## Au/GaP(001)
r²SCAN results
specific interfacial energy: 0.661 J m-2

## Ru/ZnS(001)
r²SCAN results
specific interfacial energy: 1.91 J m-2